{"formula": "WPd3", "sg": "I4/mmm", "case": "(100) surface, 7.7 Å film", "xc": "WC", "density of states within about 0.2 eV of the Fermi energy [states/eV per atom]": 0.785}
{"formula": "SrAg2Zn", "sg": "R3m", "case": "(11-20) surface, 4.5 Å film", "xc": "HSE06", "density of states within about 0.2 eV of the Fermi energy [states/eV per atom]": 0.279}
{"formula": "In3BiTe4", "sg": "I4/mmm", "xc": "LDA", "density of states within about 0.2 eV of the Fermi energy [states/eV per atom]": 0.541}
{"formula": "Y2ZrSb3", "sg": "I4/mmm", "xc": "LDA", "density of states within about 0.2 eV of the Fermi energy [states/eV per atom]": 0.388}
{"formula": "Sc2Zn3Al", "sg": "P63/mmc", "case": "(10-10) surface, 9.1 Å film", "xc": "rev-vdW-DF2", "density of states within about 0.2 eV of the Fermi energy [states/eV per atom]": 1.029}
{"formula": "tetragonal RhGa3(100) surface", "sg": "P42/mnm, #136", "case": "6.5 Å thick layer", "xc": "PBEsol", "density of states within about 0.2 eV of the Fermi energy [states/eV per atom]": 0.506}
{"formula": "monoclinic Ca3PdCu(010) surface", "sg": "P21/m, #11", "case": "6.3 Å thick layer", "xc": "GAM", "density of states within about 0.2 eV of the Fermi energy [states/eV per atom]": 0.648}
{"formula": "orthorhombic Sr3PdP4(010) surface", "sg": "Immm, #71", "case": "13.6 Å thick layer", "xc": "HSE06", "density of states within about 0.2 eV of the Fermi energy [states/eV per atom]": 0.264}
{"formula": "tetragonal Zr4TiZn", "sg": "P4/mmm, #123", "xc": "PBEsol", "density of states within about 0.2 eV of the Fermi energy [states/eV per atom]": 1.179, "VRH shear modulus G [GPa]": 33.34, "VRH-averaged elastic modulus E [GPa]": 90.24, "elastic stiffness constant C11 [GPa]": 146.7, "elastic stiffness constant C12 [GPa]": 63.02, "elastic stiffness constant C13 [GPa]": 93.62}
{"formula": "CaPd2Sn", "case": "(001) film, about 11 Å thick (on the ordered crystal's own axes), with Sr for the outermost Ca", "xc": "N12", "density of states within about 0.2 eV of the Fermi energy [states/eV per atom]": 0.398}
{"formula": "Sc3HfSn2C2", "sg": "P3m1", "case": "(11-20) surface, 5.0 Å film", "xc": "HSE06", "density of states within about 0.2 eV of the Fermi energy [states/eV per atom]": 0.280}
{"formula": "orthorhombic Sc2NiAs(010) surface", "sg": "Amm2, #38", "case": "3.7 Å thick layer", "xc": "r2SCAN+rVV10", "density of states within about 0.2 eV of the Fermi energy [states/eV per atom]": 1.068}